Simulation summary

orthorhombic ordered GaP0.2Sb0.8 [Imm2], (010)-oriented surface, 10.6 Å thick by HSE06 → calculated minimum direct band gap 1.214 eV
tetragonal Au5SiSb [P4/mmm] by r²SCAN → density of states N(E) averaged over approximately EF ± 0.4 eV 0.273 states/eV per atom
monoclinic ordered MgSe0.5S2.5 [C2/c] by HSE06 → calculated bandgap energy 0.00 eV
orthorhombic LaGe5 [Immm], aluminum on the germanium site (Al_Ge) (10-fold site), substituted fraction x = 1/20 by LDA (remark: doubtful: it includes the strain energy of another functional's geometry) → substitution energy E_sub -0.08 eV
TiRuRhIn [F-43m], neutral Ti-on-In antisite, 32-atom cell by r²SCAN → density of states N(E) averaged over approximately EF ± 0.4 eV 0.411 states/eV per atom
orthorhombic Zr2ZnSi [Amm2], (010)-oriented surface, 9.5 Å thick by r²SCAN+D3(BJ) → density of states N(E) averaged over approximately EF ± 0.2 eV 0.740 states/eV per atom
trigonal KCaSbI6 [P312], (11-20)-oriented surface, 15.7 Å thick by r²SCAN → γ_surf 0.17 J m-2
CsCdTlCl6 [P312] by HISS → calculated bandgap energy 4.30 eV
tetragonal BaCoSi [P4/nmm], (100)-oriented surface, 5.8 Å thick by GGA-PBEsol → magnetic moment 0.00 Bohr magnetons per atom
tetragonal Ti2CoPd [P4/mmm] by GGA-PBEsol → lowest optical phonon frequency at Γ (imaginary shown as negative) 101.2 1/cm
orthorhombic CuPS [Pnma], (010)-oriented surface, 7.1 Å thick by r²SCAN+rVV10 → IP 5.35 eV
monoclinic HfSn4S9Se [Cm], 2D form, 1 monolayer by HSE06+D3(BJ) → calculated minimum direct band gap 1.865 eV, hole effective mass mh* harmonically averaged over directions 0.313 m₀
Pd3Bi2S2 [I213], neutral S-on-Pd antisite, 28-atom cell by r²SCAN → maximum host-atom displacement Δr_max 0.410 Å
orthorhombic ordered In0.5Al0.5P [Pmm2], neutral vacant phosphorus site (Va_P) (site 3 of 6), periodic cell with 24 atoms by r²SCAN → average nearest-neighbor outward relaxation at the defect site -0.139 Å, maximum host-atom displacement Δr_max 0.668 Å
monoclinic VSnSSe3 [Pm], 2D form, 2-layer-thick film by LDA (remark: doubtful) → spin polarisation of the electronic states near the Fermi level 51.79 %
chalcopyrite zinc germanium dinitride by WC → electron effective mass 0.17 m₀
orthorhombic lanthanum(III) iodide (LaI3) [Cmcm], 2D form, 2-layer-thick film by TASK → E_vac − E_CBM 3.30 eV
tetragonal Ti2MnFe [P4/mmm] by PBEsol+DMFT → max. long-lived d moment (PM state) 0.407 Bohr magnetons, max. d-shell μ_inst 1.906 Bohr magnetons, quasiparticle mass enhancement 1.391
TaNbMo2S8 [Pmm2], Fe substituting for Nb, 1 in 4 by BEEF-vdW → substitution energy E_sub 1.53 eV
tetragonal LaMn2GeSi [I4mm], (100)-oriented surface, 8.0 Å thick by GGA-PBEsol → E_vac − EF 4.02 eV
orthorhombic Mg5MnPt6 [Immm], (001)-oriented surface, 12.4 Å thick by GGA-PBEsol → E_vac − EF 4.13 eV
rhombohedral Ta7Ni6 [R-3m], tungsten on the tantalum site (W_Ta) (15-fold site), substituted fraction x = 1/28 by HSE06 → density of states N(E) averaged over approximately EF ± 0.4 eV 0.629 states/eV per atom
orthorhombic HfZr2PtAu2Al3 [Amm2] by HSE06 → density of states N(E) averaged over approximately EF ± 0.4 eV 0.287 states/eV per atom
tetragonal VCo8 [I4/mmm], (110)-oriented surface, 5.2 Å thick by r²SCAN (remark: doubtful) → E_vac − EF 4.35 eV